Simulation summary

Within HISS, O interstitial near SiO2 on polar-face 4H-SiC (2.2 Å into the 4H-SiC from interface 2, the C face, (000-1), of 4H-SiC against SiO2, bonded to 3 Si at charge +2, bonded to 1 C + 2 Si at charge -2) (remark: one site in one model; includes a wider rearrangement of the stack; involves a charge that breaks a bond of the interface's own; the defect moves or rebonds away from this site; its depth differs with its charge; the same calculation in HSE06 missed its lab check) is found to have an effective U for charge state +1 of 0.94 eV and an effective U for charge state 0 of 1.27 eV. interstitial Si near the interface of SiO2 on Si3N4 (1.8 Å into the amorphous SiO2 from interface 1, bonded to 1 N + 2 O + 1 Si at charge +2, bonded to 2 O + 2 Si at charge 0) was studied in TASK (remark: one site in one model; includes a wider rearrangement of the stack; the defect moves or rebonds away from this site; not converged with the cell's size; the same calculation in HSE06 missed its lab check), where its effective U for charge state +1 equals -1.26 eV. Within HISS, an Al vacancy near the pseudomorphic Al0.5Ga0.5N/GaN(0001) interface (4.1 Å into the Al0.5Ga0.5N from interface 1, the Ga face, (0001), of GaN against Al0.5Ga0.5N, at a site bonded to 4 N) (remark: one site in one model; a broken-symmetry spin state; the same calculation in HSE06 missed its lab check) is found to have an effective U for charge state 0 of 0.24 eV. Within TASK, interstitial H near the interface of orthorhombic HfO2(100) on amorphous Al2O3 (3.5 Å into the amorphous Al2O3 from interface 1, bonded to 1 O at charge +1, bonded to 2 Al at charge -1) (remark: one site in one model; its depth differs with its charge; the same calculation in HSE06 missed its lab check) is found to have an effective U for charge state 0 of -3.63 eV. an O vacancy close to the o-Hf0.5Zr0.5O2(100)/a-Al2O3 heterointerface (0.1 Å into the orthorhombic Hf0.5Zr0.5O2 from interface 2, at a site bonded to 1 Al + 1 Hf + 1 Zr) was studied in HSE06 hybrid DFT (remark: one site in one model; this method missed its lab check), where its effective U for charge state +1 equals -0.67 eV. Within r2SCAN meta-GGA, a near-interface Si vacancy, Hf0.5Zr0.5O2/SiO2 on (001) Si (7.2 Å into the Si from interface 1, the upper (001) face of Si against SiO2, at a site bonded to 4 Si) (remark: one site in one model; a nearby site is lower; a lower state of another sort isn't counted; the same calculation in HSE06 missed its lab check) is found to have an effective U for charge state +1 of 0.39 eV. Within TASK, a Ge vacancy near the interface of SiO2 on Si0.5Ge0.5(001) strained to Si (6.2 Å into the Si0.5Ge0.5 from interface 2, at a site bonded to 2 Ge + 2 Si) (remark: one site in one model; not converged with the cell's size; the same calculation in HSE06 missed its lab check) is found to have an effective U for charge state 0 of 0.55 eV and an effective U for charge state -1 of 0.25 eV. Within TASK, an O vacancy near the interface of amorphous Al2O3 on SnO(001) (0.8 Å into the amorphous Al2O3 from interface 2, at a site bonded to 2 Al) (remark: one site in one model; includes a wider rearrangement of the stack; not converged with the cell's size; a lower structure may be missing; the same calculation in HSE06 missed its lab check) is found to have an effective U for charge state +1 of -0.92 eV. In replacing Hf near the interface of an amorphous HfO2 layer on amorphous InGa3Zn2O8 (0.4 Å into the amorphous HfO2 from interface 1, at a site bonded to 6 O) was studied in TASK (remark: one site in one model; involves a charge at which the stack's own anions bond to each other; not converged with the cell's size; the same calculation in HSE06 missed its lab check), where its effective U for charge state 0 equals -0.72 eV. Within HISS, an O vacancy near the interface of SiO2 on the polar faces of Al0.25Ga0.75N (1.8 Å into the amorphous SiO2 from interface 2, the N face, (000-1), of Al0.25Ga0.75N against SiO2, at a site bonded to 1 Ga + 1 Si) (remark: one site in one model; the defect moves or rebonds away from this site; not converged with the cell's size; the same calculation in HSE06 missed its lab check) is found to have an effective U for charge state +1 of -1.84 eV. Within HISS, interstitial H near the interface of SiO2 on relaxed Si0.25Ge0.75(001) (1.8 Å into the Si0.25Ge0.75 from interface 2, bonded to 1 Ge + 1 Si at charge +1, bonded to 1 Si at charge -1) (remark: one site in one model; the same calculation in HSE06 missed its lab check) is found to have an effective U for charge state 0 of -0.01 eV. Within HSE06+D3(BJ), the W_Hf defect near the amorphous HfO2/1L WS2 interface (2.2 Å into the amorphous HfO2 from interface 1, at a site bonded to 7 O) (remark: one site in one model; the defect moves or rebonds away from this site; this method missed its lab check) is found to have an effective U for charge state -1 of 0.90 eV. Within TASK, an O vacancy near the interface of HfO2 on GaAs(110) (2.0 Å into the amorphous HfO2 from interface 1, the upper (110) face of GaAs against HfO2, at a site bonded to 3 Hf) (remark: one site in one model; a lower structure may be missing; the same calculation in HSE06 missed its lab check) is found to have an effective U for charge state +1 of 0.23 eV. Within TASK, near-interfacial V_O in an amorphous ZrO2/SiO2 bilayer, both layers amorphous (5.7 Å into the amorphous ZrO2 from interface 2, at a site bonded to 3 Zr) (remark: one site in one model; the same calculation in HSE06 missed its lab check) is found to have an effective U for charge state 0 of 1.05 eV and an effective U for charge state -1 of 0.02 eV. interstitial oxygen close to the interface of a-SiO2 on 1L MoS2 (0.2 Å into the monolayer MoS2 from interface 1, bonded to 1 S at charge 0, bonded to 1 S at charge -2) was studied in r2SCAN+rVV10 (remark: one site in one model; includes a wider rearrangement of the stack; not converged with the cell's size; a charge may be bound only by the small cell; the same calculation in HSE06 missed its lab check), where its effective U for charge state -1 equals 0.12 eV. Within DD-PBE0, oxygen interstitial (O_i) in low-density amorphous InGaZnO4, density 5.53 g/cc (at a site where it rests at charge 0 as a peroxide ion, with O bonded to Zn at 2.00 Å, In at 2.16 Å, and O bonded to Zn at 2.06 Å, Zn at 2.11 Å, In at 2.28 Å) (remark: a learned potential made the glass; not checked against measurements, and a related check on crystals missed; a single hole may be bound too weakly; one site in one model; includes a lasting rearrangement of the glass) is found to have a correlation energy U of -0.87 eV. Within TASK, interstitial C near the interface of amorphous Al2O3 on amorphous InGa3Zn2O8 (0.8 Å into the amorphous InGa3Zn2O8 from interface 2, bonded to 1 Ga + 2 O at charge +2, bonded to 1 Ga + 1 In + 1 O at charge 0) (remark: one site in one model; includes a wider rearrangement of the stack; the same calculation in HSE06 missed its lab check) is found to have an effective U for charge state +1 of -0.75 eV. hydrogen interstitial close to the amorphous Al2O3/amorphous Si3N4 interface (2.3 Å into the amorphous Si3N4 from interface 2, bonded to 1 N at charge +1, bonded to 1 Al + 1 Si at charge -1) was studied in TASK (remark: one site in one model; the H stays a proton, with its electrons on the stack's own atoms; its depth differs with its charge; the same calculation in HSE06 missed its lab check), where its effective U for charge state 0 equals -4.12 eV. N on O's site near the interface of Al2O3 on Al0.25Ga0.75N(0001) (2.8 Å into the amorphous Al2O3 from interface 1, the Ga face, (0001), of Al0.25Ga0.75N against Al2O3, at a site bonded to 4 Al) was studied in HSE06 hybrid DFT (remark: one site in one model; includes a wider rearrangement of the stack; its depth differs with its charge; this method missed its lab check), where its effective U for charge state +2 equals 0.10 eV, its effective U for charge state +1 equals 1.54 eV and its effective U for charge state 0 equals -1.40 eV. V_Si near the Al2O3/Si(001) interface (8.6 Å into the Si from interface 2, the lower (001) face of Si against Al2O3, at a site bonded to 4 Si) was studied in HISS (remark: one site in one model; a nearby site is lower; a lower state of another sort isn't counted; not converged with the cell's size; a broken-symmetry spin state; the same calculation in HSE06 missed its lab check), where its effective U for charge state -1 equals 0.12 eV. Within HSE06 hybrid DFT, N substituting for Si near the interface between SiO2 and Si(001) (8.9 Å into the Si from interface 1, at a site bonded to 4 Si) (remark: one site in one model; this method missed its lab check) is found to have an effective U for charge state 0 of 0.48 eV. a gallium vacancy near the interface of Al2SiO5 with the (0001) surface of GaN (3.5 Å into the GaN from interface 1, the Ga face, (0001), of GaN against Al2SiO5, at a site bonded to 4 N) was studied in HISS (remark: one site in one model; the defect moves or rebonds away from this site; includes a wider rearrangement of the stack; not converged with the cell's size; the same calculation in HSE06 missed its lab check), where its effective U for charge state +2 equals 0.64 eV and its effective U for charge state +1 equals 0.10 eV. N replacing O near the interface of an amorphous Al2O3 layer on amorphous InGaZnO4 (5.2 Å into the amorphous Al2O3 from interface 2, at a site bonded to 3 Al) was studied in HISS (remark: one site in one model; includes a wider rearrangement of the stack; not converged with the cell's size; an unsure charge correction; the same calculation in HSE06 missed its lab check), where its effective U for charge state +2 equals 0.56 eV. Within TASK, the W_Hf defect near the amorphous HfO2/1L WSe2 interface (2.7 Å into the amorphous HfO2 from interface 1, at a site bonded to 7 O) (remark: one site in one model; includes a wider rearrangement of the stack; not converged with the cell's size; the same calculation in HSE06 missed its lab check) is found to have an effective U for charge state 0 of 0.80 eV and an effective U for charge state -1 of -0.19 eV. an As vacancy near the pseudomorphic Al0.25Ga0.75As/GaAs(001) interface (9.2 Å into the GaAs from interface 1, at a site bonded to 4 Ga) was studied in r2SCAN meta-GGA (remark: one site in one model; the same calculation in HSE06 missed its lab check), where its effective U for charge state +2 equals -0.24 eV, its effective U for charge state +1 equals 0.88 eV and its effective U for charge state 0 equals -0.07 eV. an N vacancy near the interface of Si2N2O on Si(001) (0.4 Å into the amorphous Si2N2O from interface 1, at a site bonded to 3 Si) was studied in HISS (remark: one site in one model; the same calculation in HSE06 missed its lab check), where its effective U for charge state 0 equals -0.41 eV. Within DD-PBE0, O2 as a molecular interstitial in an amorphous oxide with cation composition In:Zn = 1:1 (mean over sites beside voids) (remark: a learned potential made the glass; not checked against measurements, and a related check on crystals missed) is found to have a correlation energy U of 0.23 eV. Sc on Hf's site near the interface of monoclinic HfO2(001) on amorphous SiO2 (1.1 Å into the monoclinic HfO2 from interface 2, at a site bonded to 7 O) was studied in HSE06 hybrid DFT (remark: one site in one model; involves a charge at which the stack's own anions bond to each other; this method missed its lab check), where its effective U for charge state 0 equals 0.00 eV. interstitial Si near the interface of Si4O5N2 on Si(001) (0.3 Å into the amorphous Si4O5N2 from interface 1, bonded to 1 N + 3 Si at charge +2, bonded to 1 O + 2 Si at charge -2) was studied in r2SCAN meta-GGA (remark: one site in one model; includes a wider rearrangement of the stack; the defect moves or rebonds away from this site; not converged with the cell's size; a charge may be bound only by the small cell; the same calculation in HSE06 missed its lab check), where its effective U for charge state 0 equals 3.59 eV. O2 as a molecular interstitial in an amorphous oxide with cation composition In:Ga = 3:1 (at a site beside a void where it rests at charge 0 as a triplet O2 molecule, with O bonded to no metal, and O bonded to no metal) was studied in DD-PBE0 (remark: a learned potential made the glass; not checked against measurements, and a related check on crystals missed; one site in one model), where its correlation energy U equals 0.23 eV. Within HSE06 (relaxed in HSE06), an interstitial O2 molecule in amorphous Ga-Zn oxide (Ga:Zn = 5:1) (at a site beside a void where it rests at charge 0 as a triplet O2 molecule, with O bonded to no metal, and O bonded to no metal) (remark: a learned potential made the glass; not checked against measurements, and a related check on crystals missed; one site in one model) is found to have a correlation energy U of 0.01 eV. an N vacancy near the interface of SiO2 on the polar faces of GaN (5.9 Å into the GaN from interface 2, the N face, (000-1), of GaN against SiO2, at a site bonded to 4 Ga) was studied in r2SCAN meta-GGA (remark: one site in one model; the same calculation in HSE06 missed its lab check), where its effective U for charge state +1 equals 2.35 eV.